Computed values

sodium selenide (111)/copper gallium diselenide (110) interface; r²SCAN+rVV10 with HSE06 band edges; valence band step from CuGaSe2 to Na2Se -0.835 eV; conduction band step from CuGaSe2 to Na2Se 0.748 eV
niobium pentoxide (100)/Mg2PN3(100) interface; r²SCAN+rVV10 with HSE06 band edges; valence band step from Mg2PN3 to Nb2O5 -1.84 eV; conduction band step from Mg2PN3 to Nb2O5 -2.88 eV
strontium pyrotantalate (010)/Gd3BiO3(100) interface; r²SCAN+rVV10 with HSE06 band edges (remark: 4f levels left out); valence band step from Gd3BiO3 to Sr2Ta2O7 -4.81 eV; conduction band step from Gd3BiO3 to Sr2Ta2O7 -1.07 eV
zinc monoantimonide (100)/strontium titanate (100) interface; r²SCAN+rVV10 with HSE06 band edges; valence band step from SrTiO3 to ZnSb 1.91 eV
tin monoxide (001)/ceria(110) interface; r²SCAN+rVV10 with HSE06 band edges; valence band step from CeO2 to SnO 1.82 eV; conduction band step from CeO2 to SnO -1.41 eV
F-43m TbNiSb(110) on Fd-3m Si(110); r²SCAN+rVV10 with HSE06 band edges (remark: 4f levels left out); valence band step from Si to TbNiSb 0.278 eV; conduction band step from Si to TbNiSb -0.391 eV
strontium germanate (10-1)/calcium bromide (100) interface; r²SCAN+rVV10 with HSE06 band edges; valence band step from CaBr2 to SrGeO3 -1.17 eV; conduction band step from CaBr2 to SrGeO3 -1.78 eV
strontium metaniobate (010)/copper indium sulfide (110) interface; r²SCAN+rVV10 with HSE06 band edges; valence band step from CuInS2 to SrNb2O6 -3.17 eV; conduction band step from CuInS2 to SrNb2O6 0.148 eV
Cs2HgO2(001)/indium arsenide (100) interface; r²SCAN+rVV10 with HSE06 band edges; valence band step from InAs to Cs2HgO2 -2.12 eV; conduction band step from InAs to Cs2HgO2 0.993 eV
t-ZrO2(001)/lithium fluoride (100) interface, lattice match 2; r²SCAN+rVV10 with HSE06 band edges; valence band step from LiF to ZrO2 1.86 eV; conduction band step from LiF to ZrO2 -4.30 eV
copper indium oxide (11-20)/tin dioxide (110) interface, lattice match 2; r²SCAN+rVV10 with HSE06 band edges; valence band step from SnO2 to CuInO2 2.47 eV; conduction band step from SnO2 to CuInO2 1.30 eV
ScAlN2(010) [wurtzite (10-10)]/magnesium orthosilicate (010) interface, lattice match 2; r²SCAN+rVV10 with HSE06 band edges; valence band step from Mg2SiO4 to ScAlN2 2.97 eV; conduction band step from Mg2SiO4 to ScAlN2 0.399 eV
RbO(011)/magnesium tantalate (101) interface; r²SCAN+rVV10 with HSE06 band edges; valence band step from MgTa2O6 to RbO 3.17 eV; conduction band step from MgTa2O6 to RbO 2.22 eV
silver indium telluride (110)/cadmium telluride (110) interface; r²SCAN+rVV10 with HSE06 band edges; valence band step from CdTe to AgInTe2 0.271 eV; conduction band step from CdTe to AgInTe2 -0.224 eV
lanthanum oxytelluride (101)/scandium oxysulfide (0001) interface; r²SCAN+rVV10 with HSE06 band edges; valence band step from Sc2O2S to La2O2Te 1.70 eV; conduction band step from Sc2O2S to La2O2Te 1.08 eV
calcium molybdate (101)/hexagonal gallium nitride (10-10) interface; r²SCAN+rVV10 with HSE06 band edges; valence band step from GaN to CaMoO4 -2.03 eV; conduction band step from GaN to CaMoO4 -0.406 eV
potassium telluride (110)/gallium arsenide (110) interface; r²SCAN+rVV10 with HSE06 band edges; valence band step from GaAs to K2Te -1.53 eV; conduction band step from GaAs to K2Te -0.0517 eV
scandium phosphate (110)/barium stannate (100) interface; r²SCAN+rVV10 with HSE06 band edges; valence band step from BaSnO3 to ScPO4 -0.918 eV; conduction band step from BaSnO3 to ScPO4 3.21 eV
Na2PtO2(001)/silicon(110) interface; r²SCAN+rVV10 with HSE06 band edges; valence band step from Si to Na2PtO2 -0.258 eV; conduction band step from Si to Na2PtO2 1.81 eV
sodium bifluoride (01-12)/silicon(100) interface, lattice match 2; r²SCAN+rVV10 with HSE06 band edges; valence band step from Si to NaHF2 -6.29 eV; conduction band step from Si to NaHF2 2.00 eV
P63/m LaBr3(10-10) on F-43m GaAs(111)B; r²SCAN+rVV10 with HSE06 band edges; valence band step from GaAs to LaBr3 -3.06 eV; conduction band step from GaAs to LaBr3 0.0369 eV
Mg2NF(001)/strontium selenide (100) interface; r²SCAN+rVV10 with HSE06 band edges; valence band step from SrSe to Mg2NF 0.409 eV; conduction band step from SrSe to Mg2NF 1.14 eV
LiRhO2(0001)/magnesium sulfide (100) interface; r²SCAN+rVV10 with HSE06 band edges; valence band step from MgS to LiRhO2 0.765 eV; conduction band step from MgS to LiRhO2 0.313 eV
hexagonal molybdenum ditelluride (0001)/palladium thiophosphate (0001) interface; r²SCAN+rVV10 with HSE06 band edges; valence band step from Pd3P2S8 to MoTe2 1.88 eV; conduction band step from Pd3P2S8 to MoTe2 0.565 eV